First-principles data

Task: estimate the WC result for Cu3Ga5Ru (I-4m2).
Answer: density of states within about 0.2 eV of the Fermi level 0.443 states/eV per atom

Q: What does DFT-PBEsol give for Pd4AuAgSn4 (Pm)?
A: The density of states within about 0.2 eV of the Fermi level is 0.351 states/eV per atom, the shear modulus (Hill average) is 27.80 GPa, the Young's modulus (Hill average) is 77.44 GPa, the Poisson's ratio (Hill average) is 0.393, the longitudinal speed of sound in a polycrystal is 3.875 km/s and the transverse speed of sound in a polycrystal is 1.628 km/s.

Q: What does MS1 give for PbSiAs2 (I-42d)?
A: The density of states within about 0.2 eV of the Fermi level is 0.023 states/eV per atom.

Task: estimate the vdW-DF-C09 result for CdI4Ta (C2/m) (remark: doubtful: a missing or small moment may come from starting with too little spin, or none).
Answer: density of states within about 0.2 eV of the Fermi level 0.595 states/eV per atom

Task: estimate the DFT-r2SCAN result for O3RhSr (P6_3/mmc).
Answer: density of states within about 0.2 eV of the Fermi level 0.461 states/eV per atom

Task: estimate the DFT-PBEsol result for Ag7Pb3 (C2/m) (under 2.5 GPa).
Answer: density of states within about 0.2 eV of the Fermi level 0.302 states/eV per atom

Task: estimate the DFT (LDA) result for CuI6Pt (C2/m) (remark: doubtful: the average over energy may be far from the value at the Fermi level itself, and can even change the other way).
Answer: density of states within about 0.2 eV of the Fermi level 0.685 states/eV per atom

Task: estimate the DFT-r2SCAN result for Co3NiRu3 (I4mm).
Answer: density of states within about 0.2 eV of the Fermi level 0.983 states/eV per atom, spin polarisation near the Fermi level -18.38 % and largest spin moment on one atom 2.062 μB

Task: estimate the DFT-PBEsol result for Ru3Ni2GeSi4 (Amm2) (on the lattice of Co3Ni2GeSi4).
Answer: density of states within about 0.2 eV of the Fermi level 0.219 states/eV per atom

Q: What does DFT-r2SCAN give for titanium monophosphide (TiP) (Fm-3m)?
A: The density of states within about 0.2 eV of the Fermi level is 0.642 states/eV per atom, the mean Fermi velocity is 5.370 10⁵ m/s, the shear modulus (Hill average) is 89.14 GPa, the Young's modulus (Hill average) is 221.5 GPa, the elastic constant C11 is 333.6 GPa and the elastic constant C12 is 48.08 GPa.

Q: What does rMS-RPBEl give for FeGaY (P4/nmm) (under biaxial strain of +2% in the (110) plane)?
A: The density of states within about 0.2 eV of the Fermi level is 0.606 states/eV per atom, the energy relative to the unstrained cell is 8.168 meV/atom and the mean in-plane stress, positive in tension is 3.475 GPa.

Task: estimate the DFT-HSE06 result for Ni2AuZn (P4/mmm) (at 7.5 GPa) (remark: doubtful: the cell isn't fully relaxed).
Answer: density of states within about 0.2 eV of the Fermi level 0.265 states/eV per atom, spin polarisation near the Fermi level -39.83 % and largest spin moment on one atom 0.492 μB

Q: What does DFT-HSE06 give for MnTe5 (Cmmm) (remark: not the ground state)?
A: The density of states within about 0.2 eV of the Fermi level is 0.238 states/eV per atom, the spin polarisation near the Fermi level is 23.33 % and the largest spin moment on one atom is 4.314 μB.

Task: estimate the DFT (LDA) result for YSi2 (P6/mmm).
Answer: density of states within about 0.2 eV of the Fermi level 0.575 states/eV per atom and mean Fermi velocity 7.083 10⁵ m/s

Q: What does MGGAC give for Sc3TaSn2 (P-3m1)?
A: The density of states within about 0.2 eV of the Fermi level is 0.877 states/eV per atom.

Task: estimate the WC result for Co2CrGe (P4/mmm) (under 6 GPa).
Answer: density of states within about 0.2 eV of the Fermi level 0.479 states/eV per atom, mean Fermi velocity 2.519 10⁵ m/s, spin polarisation near the Fermi level 88.92 % and largest spin moment on one atom 1.955 μB

Q: What does DFT-r2SCAN give for AsSc4Te2Ti (P2/m) (remark: not the ground state)?
A: The density of states within about 0.2 eV of the Fermi level is 0.553 states/eV per atom, the spin polarisation near the Fermi level is -10.41 %, the shear modulus (Hill average) is 23.80 GPa, the Young's modulus (Hill average) is 62.92 GPa, the largest spin moment on one atom is 1.854 μB and the Poisson's ratio (Hill average) is 0.322.

Q: What does DFT-r2SCAN give for BaIrIn2 (Cmcm) (-0.5% biaxial strain in the (001) plane)?
A: The density of states within about 0.2 eV of the Fermi level is 0.474 states/eV per atom.

Q: What does DFT-r2SCAN give for IrTi5W4 (P4/mmm)?
A: The density of states within about 0.2 eV of the Fermi level is 1.190 states/eV per atom, the shear modulus (Hill average) is 57.97 GPa, the Young's modulus (Hill average) is 159.3 GPa, the elastic constant C11 is 274.6 GPa, the elastic constant C12 is 193.9 GPa and the elastic constant C13 is 169.0 GPa.

Q: What does DFT-r2SCAN give for Ni2SnZr (P6_3/mmc) (cell parameters taken from ZrNi2Ge)?
A: The density of states within about 0.2 eV of the Fermi level is 0.694 states/eV per atom.

Q: What does v2-sregTM give for manganese distannide (MnSn2) (I4/mcm) (under uniaxial strain of +2.4% in the [001] direction, other dimensions fixed)?
A: The density of states within about 0.2 eV of the Fermi level is 0.515 states/eV per atom, the spin polarisation near the Fermi level is -21.95 % and the largest spin moment on one atom is 2.462 μB.
In the lab, unstrained MnSn2 (CuAl2 (C16) type, I4/mcm) shows an ordered moment of 2.36 μB (for Mn, 77 K, neutron diffraction).

Task: estimate the OFR2 result for PrPd2In (Fm-3m) (on the lattice of PrAg2In).
Answer: density of states within about 0.2 eV of the Fermi level 2.170 states/eV per atom, mean Fermi velocity 1.750 10⁵ m/s, spin polarisation near the Fermi level 72.81 % and largest spin moment on one atom 1.937 μB

Q: What does DFT-r2SCAN give for FeMo4 (I4/m)?
A: The density of states within about 0.2 eV of the Fermi level is 0.657 states/eV per atom, the spin polarisation near the Fermi level is 18.82 % and the largest spin moment on one atom is 2.776 μB.

Task: estimate the LDA (VWN) result for YTaPb (P4/nmm) (on the lattice of YTaGe).
Answer: density of states within about 0.2 eV of the Fermi level 0.869 states/eV per atom

Task: estimate the rSCAN result for C2CdGeZr4 (P-6m2).
Answer: density of states within about 0.2 eV of the Fermi level 0.443 states/eV per atom

Q: What does r2SCAN+SOC give for TaTi2Se6 (C2/m)?
A: The density of states within about 0.2 eV of the Fermi level is 0.404 states/eV per atom.

Q: What does v2-sregTM give for dimanganese trisulfide (Mn2S3) (R-3c) (under biaxial strain of -1.5% in the (0001) plane)?
A: The density of states within about 0.2 eV of the Fermi level is 0.459 states/eV per atom and the largest spin moment on one atom is 2.262 μB.

Q: What does rev-vdW-DF2 give for TiTe2 (P63mc) (on the lattice of ZrTe2)?
A: The density of states within about 0.2 eV of the Fermi level is 0.574 states/eV per atom.

Task: estimate the DFT (LDA) result for C2SeSnZr4 (P-6m2) (ε_biax = -2.25% in the (0001) plane, all other strains zero).
Answer: density of states within about 0.2 eV of the Fermi level 0.329 states/eV per atom

Task: estimate the DFT-r2SCAN result for LaCu2Ga2 (P4/nmm).
Answer: density of states within about 0.2 eV of the Fermi level 0.593 states/eV per atom

Task: estimate the PBEsol+D3(BJ) result for Ca6Cd2N (Fm-3m) (-1% biaxial strain in the (111) plane).
Answer: density of states within about 0.2 eV of the Fermi level 0.837 states/eV per atom

Task: estimate the DFT-r2SCAN result for GaMoRh6 (P4/mmm) (uniaxially strained by +1.2% along [100]).
Answer: density of states within about 0.2 eV of the Fermi level 0.618 states/eV per atom, energy relative to the unstrained cell 2.297 meV/atom and uniaxial stress, positive in tension 4.268 GPa